- 4H-SiC(0001), with one OH on each top Si atom, Hf atom (bonded to 4 Br, and to 3 O of the surface) of intact adsorbed HfBr4, coverage 1.02 per nm²: r2SCAN+rVV10 (remark: an idealized termination) shortest Hf–Br bond length 2.56 angstrom, maximum bond distance r_max(Hf–Br) 2.66 angstrom, minimum Hf–O bond distance to the substrate 2.27 angstrom, max. Hf-O bond length (adsorbate-substrate) 2.44 angstrom, height z (z = 0 at the top heavy atom of the adsorbate-free surface) 1.7 angstrom
- monoclinic HfO2(-111) hydroxylated to 2.3 bridged and 2.3 terminal OH groups/nm², Hf atom (bonded to 4 Br, and to 2 O of the surface) of intact adsorbed HfBr4, surface coverage 0.76 nm⁻²: r2SCAN+rVV10 (remark: at best metastable, as a reacted form is lower; a bond of the surface opens) shortest Hf–Br bond length 2.53 angstrom, maximum bond distance r_max(Hf–Br) 2.84 angstrom, minimum Hf–O bond distance to the substrate 1.96 angstrom, max. Hf-O bond length (adsorbate-substrate) 2.21 angstrom, height z (z = 0 at the top heavy atom of the adsorbate-free surface) 0.6 angstrom